A neutral nitrogen interstitial in wurtzite BN (B-rich limit, 36-atom supercell) was studied in WC (remark: doubtful: it includes the strain energy of another functional's geometry), where its formation energy equals 11.37 eV.